* ordered Fe₂Ga₀.₅Al₂.₅ in P4/mmm, zinc at the gallium position (Zn_Ga), substituted fraction x = 1/4: PBEsol substitutional energy -0.2 eV
* MoO₂Cl₂, fluorine at the oxygen position (F_O) (site 2 of 2) in a sheet, substituted fraction x = 1/8: r²SCAN substitutional energy -0.8 eV